Computed values

Task: estimate the B3LYP-D4/C-PCM result for Si(OH)3-NHSi(CH3)3(aq) (initial state, bond at the dash not yet attacked).
Answer: length of the Si–N bond to the leaving group 1.694 Å

Q: What does B3LYP-D4/C-PCM give for the second intermediate in the aqueous cleavage of the Si-N bond of Si(NHSiH3)(NH2)2-NH2 (a cluster model of silicon nitride) by OH⁻ (3 further explicit waters, etchant at 1 mol/L, associative path; at this point: adduct)?
A: The length of the Si–N bond to the leaving group is 2.048 Å, the new Si–O bond length is 1.762 Å and the bond angle between the newly attached and departing groups is 179 deg.

Q: What does B3LYP-D4/C-PCM give for the first intermediate in the aqueous cleavage of the Si-N bond of Si(NH2)2-NH in the ring Si(NH2)2NH(SiH2NH) (a cluster model of silicon nitride) by water (helped by H3PO4) (3 further explicit waters, etchant at 1 mol/L, associative path; at this point: adduct)?
A: The length of the Si–N bond to the leaving group is 1.865 Å, the new Si–O bond length is 1.708 Å and the bond angle between the newly attached and departing groups is 97 deg.

Q: What does B3LYP-D4/C-PCM give for the first transition structure in the reaction where the OH⁻ anion cleaves the Si–N bond of Si(NHSiH3)F2–NHSiH3 (a molecular model of silicon nitride) in water (3 further explicit waters, etchant at 1 mol/L, associative path; at this point: Si-O forms and H transfer)?
A: The length of the Si–N bond to the leaving group is 1.696 Å, the magnitude of the imaginary vibrational frequency is 53 cm⁻¹, the r(Si–O, forming) is 2.628 Å and the entering group–reaction centre–leaving group angle is 79 deg.

Task: estimate the B3LYP-D4/C-PCM result for the fourth transition state in the aqueous cleavage of the Si-N bond of Si(NH2)3-NHSi(CH3)3 (a cluster model of SiCN) by HF2⁻ (3 further explicit waters, etchant at 1 mol/L, associative path; at this point: Si-N breaks).
Answer: length of the Si–N bond to the leaving group 2.898 Å and magnitude of the imaginary vibrational frequency 61 cm⁻¹

Task: estimate the B3LYP-D4/C-PCM result for the first transition state in the aqueous cleavage of the Si-N bond of Si(NH2)3-NH2 (a cluster model of silicon nitride) by water (helped by H3PO4) (3 further explicit waters, etchant at 1 mol/L, associative path; at this point: Si-O forms).
Answer: length of the Si–N bond to the leaving group 1.820 Å, magnitude of the imaginary vibrational frequency 73 cm⁻¹, r(Si–O, forming) 2.836 Å and entering group–reaction centre–leaving group angle 165 deg

Q: What does B3LYP-D4/C-PCM give for the seventh intermediate in the aqueous cleavage of the Si-N bond of Si(NH2)3-N(CH3)SiH3 (a cluster model of SiCN) by water (helped by H3PO4) (3 further explicit waters, etchant at 1 mol/L, associative path; at this point: adduct)?
A: The length of the Si–N bond to the leaving group is 1.735 Å, the new Si–O bond length is 1.664 Å and the bond angle between the newly attached and departing groups is 117 deg.

Q: What does B3LYP-D4/C-PCM give for the eighth transition state in the aqueous cleavage of the Si-N bond of Si(NH2)2F-NHSiH3 (a cluster model of silicon nitride) by water (helped by H3PO4) (3 further explicit waters, etchant at 1 mol/L, associative path; at this point: Si-N breaks)?
A: The length of the Si–N bond to the leaving group is 2.958 Å and the magnitude of the imaginary vibrational frequency is 82 cm⁻¹.

Task: estimate the B3LYP-D4/C-PCM result for the third intermediate in the aqueous cleavage of the Si-N bond of Si(NH2)2(OH)-NHSiH3 (a cluster model of silicon nitride) by HCl (3 further explicit waters, etchant at 1 mol/L, its parts already together, associative path; at this point: adduct).
Answer: length of the Si–N bond to the leaving group 2.025 Å, new Si–Cl bond length 2.460 Å and bond angle between the newly attached and departing groups 86 deg

Q: What does B3LYP-D4/C-PCM give for the first intermediate in the aqueous cleavage of the Si-N bond of Si(NHSiH3)(OSiH3)(OH)-NHSiH3 (a cluster model of silicon oxynitride) by water (helped by H3PO4) (3 further explicit waters, etchant at 1 mol/L, associative path; at this point: adduct)?
A: The length of the Si–N bond to the leaving group is 2.005 Å.

Task: estimate the B3LYP-D4/C-PCM result for the third transition state in the aqueous cleavage of the Si-N bond of Si(OSiH3)2(NH2)-NHSiH3 (a cluster model of silicon oxynitride) by HF (3 further explicit waters, etchant at 1 mol/L, associative path; at this point: 2 H transfers).
Answer: length of the Si–N bond to the leaving group 1.879 Å and magnitude of the imaginary vibrational frequency 1226 cm⁻¹

Task: estimate the B3LYP-D4/C-PCM result for the first transition state in the aqueous cleavage of the Si-N bond of Si(NH2)2F-NHSiH3 (a cluster model of silicon nitride) by HF2⁻ (4 further explicit waters, etchant at 1 mol/L, associative path; at this point: Si-F forms and H transfer).
Answer: length of the Si–N bond to the leaving group 1.715 Å, magnitude of the imaginary vibrational frequency 68 cm⁻¹, r(Si–F, forming) 2.469 Å and entering group–reaction centre–leaving group angle 79 deg